DFT results

Compound, System, Method, Remark, QCC C_Q for In-115 [MHz]
non-crystalline In–Ga–Zn oxide with [In]:[Ga]:[Zn] = 10:1:1, "In atom (bonded to 6 O; 3.24 Å from the defect) at interstitial H (charge -1; as H on metal; nearest metals In at 1.9 Å, In at 2.0 Å, Ga at 2.8 Å, Ga at 3.0 Å and In at 3.1 Å)", LAK on r2SCAN geometries, "such values missed their lab check, which had only other elements; a learned potential made the glass; usually not the lowest form at this charge; the sign means little, as η is near 1", 193